Computed values

InAl3N2P2 (#156) | r2SCAN meta-GGA | electronic DOS in a window of about ±0.2 eV centered on the Fermi energy: 0.074 states/eV per atom
YMgGa (#186), at a pressure of 4 GPa | r2SCAN+SOC | electronic DOS in a window of about ±0.2 eV centered on the Fermi energy: 0.302 states/eV per atom